DFT results

Q: What does r2SCAN+rVV10 give for CsKSnI4 in I4mm?
A: The mean Bader charge (Cs) is 0.85 e, the mean Bader charge (K) is 0.88 e, the mean Bader charge (Sn) is 0.95 e and the mean Bader charge (I) is -0.67 e.

Task: estimate the r2SCAN meta-GGA result for Nb5Al2C3 in R-3m.
Answer: mean Bader charge (Nb) 1.20 e, mean Bader charge (Al) -0.25 e and mean Bader charge (C) -1.83 e

Task: estimate the r2SCAN+rVV10 result for C11H9Cl2N3O in P-1.
Answer: mean Bader charge (C) 0.33 e, mean Bader charge (H) 0.09 e, mean Bader charge (O) -1.19 e, mean Bader charge (N) -0.96 e and mean Bader charge (Cl) -0.21 e

Task: estimate the r2SCAN meta-GGA result for CaMg2Sn2 in P4/nmm.
Answer: mean Bader charge (Ca) 1.42 e, mean Bader charge (Mg) 1.47 e and mean Bader charge (Sn) -2.18 e

Q: What does r2SCAN meta-GGA give for MnAs4 in C2/m?
A: The mean Bader charge (Mn) is 0.92 e and the mean Bader charge (As) is -0.23 e.

Q: What does r2SCAN meta-GGA give for DyRhZn in Pnma?
A: The mean Bader charge (Dy) is 1.52 e, the mean Bader charge (Rh) is -1.44 e and the mean Bader charge (Zn) is -0.08 e.

Q: What does r2SCAN+U give for Ba2CrO4 in P21/c?
A: The mean Bader charge (Ba) is 1.59 e, the mean Bader charge (Cr) is 1.90 e and the mean Bader charge (O) is -1.27 e.

Task: estimate the r2SCAN meta-GGA result for La12Ni5Zn in Immm.
Answer: mean Bader charge (La) 0.75 e, mean Bader charge (Ni) -1.48 e and mean Bader charge (Zn) -1.60 e

Task: estimate the r2SCAN+rVV10 result for C14H12O2Se in C2/c.
Answer: mean Bader charge (C) 0.02 e, mean Bader charge (H) 0.06 e, mean Bader charge (O) -1.11 e and mean Bader charge (Se) 1.23 e

Task: estimate the r2SCAN meta-GGA result for TaNb6Ga in Pm-3.
Answer: mean Bader charge (Ta) -0.41 e, mean Bader charge (Nb) 0.24 e and mean Bader charge (Ga) -1.01 e

Task: estimate the r2SCAN meta-GGA result for Nb4NiRu5 in C2/m.
Answer: mean Bader charge (Nb) 1.24 e, mean Bader charge (Ni) -0.49 e and mean Bader charge (Ru) -0.90 e

Q: What does r2SCAN+U give for Ni2PdTiO6 in R3?
A: The mean Bader charge (Ni) is 1.34 e, the mean Bader charge (Pd) is 1.52 e, the mean Bader charge (Ti) is 2.37 e and the mean Bader charge (O) is -1.10 e.

Q: What does r2SCAN meta-GGA give for Ru2InSn in Fm-3m?
A: The mean Bader charge (Ru) is -0.65 e, the mean Bader charge (In) is 0.67 e and the mean Bader charge (Sn) is 0.62 e.

Task: estimate the r2SCAN+rVV10 result for Cs2RuBr5Cl in I4mm.
Answer: mean Bader charge (Cs) 0.85 e, mean Bader charge (Ru) 1.18 e, mean Bader charge (Br) -0.47 e and mean Bader charge (Cl) -0.51 e

Q: What does r2SCAN meta-GGA give for La4IrPt in C2/c?
A: The mean Bader charge (La) is 1.10 e, the mean Bader charge (Ir) is -2.24 e and the mean Bader charge (Pt) is -2.15 e.

Task: estimate the r2SCAN meta-GGA result for LuZn3P3 in P63/mmc.
Answer: mean Bader charge (Lu) 1.84 e, mean Bader charge (Zn) 0.67 e and mean Bader charge (P) -1.29 e

Task: estimate the r2SCAN meta-GGA result for ScMg2Cu in I4/mmm.
Answer: mean Bader charge (Sc) 1.30 e, mean Bader charge (Mg) 0.44 e and mean Bader charge (Cu) -2.19 e

Task: estimate the r2SCAN meta-GGA result for L21 Cu2MnSn.
Answer: mean Bader charge (Cu) -0.33 e, mean Bader charge (Mn) 0.67 e and mean Bader charge (Sn) -0.01 e

Q: What does r2SCAN+rVV10 give for K4NaCe3S8 in R-3m?
A: The mean Bader charge (K) is 0.81 e, the mean Bader charge (Na) is 0.86 e, the mean Bader charge (Ce) is 1.96 e and the mean Bader charge (S) is -1.25 e.

Task: estimate the r2SCAN meta-GGA result for MoPd6Pt in Amm2.
Answer: mean Bader charge (Mo) 1.10 e, mean Bader charge (Pd) -0.11 e and mean Bader charge (Pt) -0.44 e

Task: estimate the r2SCAN meta-GGA result for Ir3S8 in R-3.
Answer: mean Bader charge (Ir) 0.60 e and mean Bader charge (S) -0.23 e

Task: estimate the r2SCAN meta-GGA result for MgPd5Al2 in Pbam.
Answer: mean Bader charge (Mg) 1.60 e, mean Bader charge (Pd) -0.99 e and mean Bader charge (Al) 1.68 e

Q: What does r2SCAN+rVV10 give for Rb4Ag3Cl10 in I4/mmm?
A: The mean Bader charge (Rb) is 0.88 e, the mean Bader charge (Ag) is 0.83 e and the mean Bader charge (Cl) is -0.60 e.

Task: estimate the r2SCAN meta-GGA result for Pd7Pt2 in P-31m.
Answer: mean Bader charge (Pd) 0.04 e and mean Bader charge (Pt) -0.15 e

Q: What does r2SCAN meta-GGA give for LaMg5Ru2 in P42/ncm?
A: The mean Bader charge (La) is 0.84 e, the mean Bader charge (Mg) is 1.33 e and the mean Bader charge (Ru) is -3.74 e.

Task: estimate the r2SCAN meta-GGA result for LiBaNb2O6F in I-4m2.
Answer: mean Bader charge (Li) 0.92 e, mean Bader charge (Ba) 1.65 e, mean Bader charge (Nb) 2.81 e, mean Bader charge (O) -1.22 e and mean Bader charge (F) -0.86 e

Task: estimate the r2SCAN meta-GGA result for Cu2MnTe2 in F-43m.
Answer: mean Bader charge (Cu) 0.12 e, mean Bader charge (Mn) 0.97 e and mean Bader charge (Te) -0.60 e

Q: What does r2SCAN meta-GGA give for Sc3Zr3RuBi2 in P-62m?
A: The mean Bader charge (Sc) is 1.34 e, the mean Bader charge (Zr) is 0.86 e, the mean Bader charge (Ru) is -2.93 e and the mean Bader charge (Bi) is -1.85 e.

Q: What does r2SCAN+rVV10 give for InAsTe3 in P21/m?
A: The mean Bader charge (In) is 0.87 e, the mean Bader charge (As) is 0.20 e and the mean Bader charge (Te) is -0.36 e.

Task: estimate the r2SCAN meta-GGA result for Y5Ag2Sb in I4/mcm.
Answer: mean Bader charge (Y) 1.36 e, mean Bader charge (Ag) -2.12 e and mean Bader charge (Sb) -2.25 e

Task: estimate the r2SCAN+rVV10 result for Ba2GaAlTe5 in Cmc21.
Answer: mean Bader charge (Ba) 1.39 e, mean Bader charge (Ga) 0.69 e, mean Bader charge (Al) 1.86 e and mean Bader charge (Te) -1.06 e

Q: What does r2SCAN meta-GGA give for Zr2Re in P42/mnm?
A: The mean Bader charge (Zr) is 0.87 e and the mean Bader charge (Re) is -1.75 e.